La3Pd3Ge in Imm2
functional: r2SCAN meta-GGA
width of the hyperbolic frequency range: 0.00 eV
⟨ε2^inter⟩ (800–2500 nm): 39

TiPt4In in Cmcm
functional: r2SCAN meta-GGA
D(EF): 0.45 per eV per atom

K2SrI2Cl2 in I4/mmm
functional: r²SCAN+rVV10
energy above the hull (EAH): 95 meV atom⁻¹
cohesion energy: 3.46 eV/atom
mass per unit volume: 2.94 g/cm3
E_form (SOC): -2.121 eV/atom

RaThAs₂ in R3̄m, #166
functional: r²SCAN+rVV10 shifted to the HSE06 gap
index of refraction at 589 nm for light polarized perpendicular to the c-axis: 3.45
index of refraction for c-polarized light (589 nm): 3.18